RuO4 on H/Ru(0001) at an H precoverage of 11.8 atoms/nm², in-plane cell area 1.02 nm² | r2SCAN+rVV10//rev-vdW-DF2 (remark: the same calculation in rev-vdW-DF2 missed its lab check on clean surfaces; it may split as it lands; an adsorbed state may be short-lived; a ligand has nearly left the adsorbed molecule) | shift in adsorption energy vs. the clean surface (positive if weaker): 1.32 eV
CO2 adsorbed on Mo(110) precovered with 10.7 CO per nm², 1.12 nm² cell | RPBE//rev-vdW-DF2 (remark: the same calculation in rev-vdW-DF2 missed its lab check on clean surfaces; it binds differently on the clean surface) | shift in adsorption energy vs. the clean surface (positive if weaker): 0.63 eV
RhCl(PF3)2 adsorbed on Rh(111) precovered with 12.7 H per nm², 1.57 nm² cell | optB88-vdW//rev-vdW-DF2 (remark: the same calculation in rev-vdW-DF2 missed its lab check on clean surfaces; it may split as it lands) | shift in adsorption energy vs. the clean surface (positive if weaker): 0.36 eV